DFT results

Task: estimate the PBEsol0 result for hafnium dioxide (HfO₂) in C2/m, no. 12.
Answer: calculated band gap 7.29 eV
As measured, HfO2 (phase not stated) has a band gap of 5.68 eV.

Task: estimate the rev-vdW-DF2 result for tetraphosphorus pentasulfide (P₄S₅) in P2₁/m, no. 11 (+1.5% uniaxial strain along [001]).
Answer: calculated band gap 2.07 eV